DFT results

Task: estimate the PET-OMat-S (machine-learned potential) result for tetragonal CaMgS2 in P4/mmm.
Answer: Hill-averaged shear modulus GH 43.46 GPa, Young's modulus E in the Hill approximation 106.6 GPa, total energy with respect to the R-3m structure 48.23 meV per atom, Poisson's ratio νH in the Hill approximation 0.227, isotropic aggregate VP 6.928 km s⁻¹ and aggregate shear-wave velocity VS 4.120 km s⁻¹